First-principles data

Calculations on a neutral Ag-site vacancy (V_Ag) (site 2 of 2) in Ag6BiMg (space group P-6m2) (24-atom cell, chemical potentials of the pure elements) with TM (remark: doubtful: it includes the strain energy of another functional's geometry) yield a formation energy of 0.8 eV.
Calculations on the (001) surface of Hf2CoNi6 (space group C2/m) (11.9 Å film) with optPBE-vdW yield an E_vac − EF of 5.1 eV.
Calculations on Si replacing Sb (Si_Sb) in Mn2Sb2Sr (space group P-3m1) (substituted fraction x = 1/12) with DFT (r2SCAN) yield a substitution energy E_sub of 1.3 eV.
Calculations on a neutral In vacancy (next to 3 N and 1 P) in In4Al2N3P3 (space group Cm) (36-atom cell) with DFT (LDA) yield an electronic density of states near the Fermi level (within about 0.4 eV) of 0.258 states/eV per atom.
When bulk Cu2LuSi2 (I4/mmm) is measured, the band gap is 0 eV (a metal, no gap). Calculations on a (100)-oriented surface of Cu2LuSi2 (space group I4/mmm) (5.8 Å slab) with hybrid DFT (HSE06) yield a calculated band gap of 0.0 eV.
With r2SCAN+SOC, we obtain for HfMgPdZr (space group P4mm) (remark: doubtful: it includes the strain energy of another functional's geometry) a ΔHf of -0.4 eV per atom.
With DFT (LDA), we obtain for neutral Ge on the Pd site (Ge_Pd) (site 3 of 3) in GePd5RuSi2 (space group Amm2) (calculated in a cell of 36 atoms) an electronic density of states near the Fermi level (within about 0.4 eV) of 0.364 states/eV per atom.
Calculations on C replacing O (C_O) in OSc3Zn (space group P63/m) (substituted fraction x = 1/6) with hybrid DFT (HSE06) yield an electronic density of states near the Fermi level (within about 0.4 eV) of 0.568 states/eV per atom.
Calculations on a sheet of ZrSe2Br2 (space group P-1) (1 layer) with DFT (r2SCAN) yield a calculated smallest valence-to-conduction band gap at the same k-point of 1.778 eV.
With DFT (PBEsol), we obtain for CoFe3Mn (space group Imm2) (remark: doubtful) an electronic density of states near the Fermi level (within about 0.2 eV) of 1.262 states/eV per atom, a spin polarization near the Fermi level of -18.73 %, a GH of 162.7 GPa, an E_VRH of 396.3 GPa, a largest atomic spin magnetic moment of 1.434 μB and an isotropic Poisson ratio (VRH) of 0.218.
Calculations on Hf3S5Te (space group R3) with HSE06+D3 yield a reciprocal of the direction-averaged inverse hole effective mass of 0.363 m0.
Calculations on a (010)-oriented surface of Cu3Ni2Pt (space group Cm) (5.2 Å slab) with vdW-DF-C09 yield an E_vac − EF of 4.6 eV.
Calculations on Te replacing Cl (Te_Cl) (next to 1 Mn) in Cl4Fr2Mn (space group I4/mmm) (substituted fraction x = 1/16) with DFT (r2SCAN) yield a total spin moment per cell of 1 μB and a largest atomic spin magnetic moment of 4.528 μB.
With r2SCAN+SOC, we obtain for a (100)-oriented surface of AcN4VZn2 (space group I-42m) (5.3 Å slab) (remark: doubtful: it includes the strain energy of another functional's geometry) a γ_surf of 1.2 J/m2.
Calculations on a (001)-oriented surface of CuGaOS (space group P21/c) (14.7 Å slab) with HSEsol yield a calculated band gap of 1.8 eV.
Calculations on a slab cut parallel to the (0001) plane of Co2Ir2Ru (film thickness ~10 Å, plane indexed on the ordered lattice) with DFT (r2SCAN) (remark: doubtful: the cell isn't fully relaxed) yield an electronic density of states near the Fermi level (within about 0.2 eV) of 1.178 states/eV per atom, a spin polarization near the Fermi level of -3.20 % and a largest atomic spin magnetic moment of 2.188 μB.